First-principles data

| compound | space group | system | theory | remark | result |
|---|---|---|---|---|---|
| Cu2HgSnTe4 | I-42m | +2.25% shear strain between [110] and [001] | HSEsol | - | theoretical band gap 0.27 eV |
| GaInTeS2 | Cmc2_1, no. 36 | - | PBE0 | - | theoretical band gap 2.52 eV |
| AlZn2Y | R-3m, no. 166 | - | PET-MAD-S 1.6 (machine-learned potential) | without LO-TO splitting | highest-frequency Γ mode without LO–TO splitting 330 cm-1 |
| CuNiAs2 | P-3m1, no. 164 | - | hybrid DFT (HSE06) | - | formation enthalpy -0.19 eV per atom |
| Hf5Sc | P-62m, no. 189 | - | vdW-DF-cx | doubtful: it includes the strain energy of another functional's geometry | formation enthalpy 0.00 eV per atom |
| C15 Co2Ti | - | (110)-plane biaxial strain: +1% | hybrid DFT (HSE06) | - | lowest zone-center optical phonon frequency (negative if imaginary) -94.56 cm-1 |
| Zn2CdMgS4 | Cm, no. 8 | (001)-plane biaxial strain: +0.8% | DFT (r2SCAN) | - | theoretical band gap 2.47 eV |
| Rh2Y2Mg | Immm, no. 71 | - | hybrid DFT (HSE06) | - | average DOS within approximately ±0.2 eV of the Fermi level 0.412 states/eV per atom |
| InAlPAs | R3m | - | HSE03 | - | theoretical minimum direct band gap 1.865 eV |
| Cd2Ir3Zr2 | R-3m, no. 166 | - | hybrid DFT (HSE06) | without LO-TO splitting | highest-frequency Γ mode without LO–TO splitting 204 cm-1 |
| SrAuO2 | C2/m | - | SCAN0 | - | theoretical band gap 3.82 eV |
| Ga3BP4 | P-4m2, no. 115 | - | MACE-MPA-0 (machine-learned potential) | - | formation enthalpy -0.26 eV per atom |